Calculated properties

According to HSE06, Cu_Mg in MgZn2Se3 (I-4m2, No. 119) (20% Cu) has a computed widest gap near the Fermi level of 1.812 eV, a net spin moment of the cell of 1 μB and a largest spin moment on one atom of 0.456 μB. At the HSE06+D3 level, a nanosheet of Bi2S2Te (R3m, No. 160) (1 layer) (remark: doubtful) shows an electron affinity of 5.1 eV. At the LDA level, Cs4PtO4 (C2/m) shows a density of states within about 0.2 eV of the Fermi level of 1.255 states/eV per atom. According to MACE-MPA-0 (machine-learned potential), the (100) Sc5AsSe5 surface (C2/m, No. 12) (5.7 Å film) has a surface energy of 1.2 J/m2. At the r²SCAN level, Tl3SeI (P6_3/mmc, No. 194) shows a computed widest gap near the Fermi level of 1.438 eV and a computed gap between filled and empty levels of 1.438 eV. At the HISS level, InGa5Te4S2 (Cm, No. 8) shows a computed smallest direct gap of 1.846 eV and a hole mass (harmonic mean over directions) of 0.501 m_e. At the HSE12s level, a nanosheet of InGaSe2 (Pmma, No. 51) (2 layers) shows an electron affinity of 4.0 eV. According to HSE06, škáchaite (CaCoC2O6) has a computed widest gap near the Fermi level of 4.533 eV, a computed gap between filled and empty levels of 4.533 eV and a largest spin moment on one atom of 2.732 μB. According to PET-OMat-S (machine-learned potential), the (001) IrNiO4 surface (P2/c, No. 13) (7.5 Å film) has a surface energy of 1.2 J/m2. At the HISS level, the (110) RuNbO4 surface (I4_1md, No. 109) (7.2 Å film) shows an ionization energy of 7.9 eV. At the LDA level, the (100) β-silver aluminate surface (8.0 Å film) shows an electron affinity of 4.9 eV. According to BEEF-vdW, Hg_In in Y4Zn3In (R-3m, No. 166) (1 in 4) has a density of states within about 0.4 eV of the Fermi level of 0.851 states/eV per atom. At the MS1 level, Li5CrCl8 (Cmmm) shows a largest spin moment on one atom of 2.905 μB. At the PBEsol level, HfPt6Ga (P4/mmm) shows a density of states within about 0.4 eV of the Fermi level of 0.479 states/eV per atom. At the LDA level, Pb_Ga (site 1 of 4) in Ga6P5Sb (Cm, No. 8) (1 in 18) (remark: doubtful: it includes the strain energy of another functional's geometry) shows a substitution energy of 1.5 eV. At the LDA level, H_i[0] in Ni3Cu2Al (P-3, No. 147) (36-atom cell) shows a density of states within about 0.4 eV of the Fermi level of 0.815 states/eV per atom.